| formula | space group | theory | weight loss as selenium in the first decomposition step [%] |
|---|---|---|---|
| AlScMgSe4 | #74 | r2SCAN | 28.7 |
| MgAl2Se4 | R-3m | r2SCAN | 60.1 |